First-principles data

With DFT-r2SCAN, we obtain for B_i diffusion in tetragonal tantalum nitride (Ta4N5) in I4/m (at the highest saddle for diffusion along [001], B next to 1 N, host N displaced off the lattice sites) a minimum B-N distance of 1.27 Å, a distance from B to the nearest ideal N lattice site (vacant) of 0.62 Å and a site-to-site distance d for the B jump of 1.28 Å.